DFT results

With TM, we obtain for La4Zn4Ge2InSn [Imm2] (remark: doubtful: it includes the strain energy of another functional's geometry) an alloy formation enthalpy from the P$\bar{6}$m2 parent compounds La$_{2}$Zn$_{2}$GeSn and La$_{2}$Zn$_{2}$GeIn of 4.648 meV per atom.

Calculations on trigonal Mo$_{3}$SnS$_{7}$Se [P3m1, no. 156] with r2SCAN+D3(BJ) (remark: without LO-TO splitting) yield a highest Γ-point phonon frequency of 452 cm-1.